First-principles data

| formula | symmetry | system | theory | calculated widest gap near the Fermi level [eV] | calculated gap between filled and empty levels [eV] |
|---|---|---|---|---|---|
| monoclinic ordered Mg0.5Cd0.5Se0.75Te0.25 | Cm, no. 8 | neutral missing Cd atom (next to 2 Se and 2 Te), 32 atoms per supercell | HISS+SOC | 2.119 | 2.119 |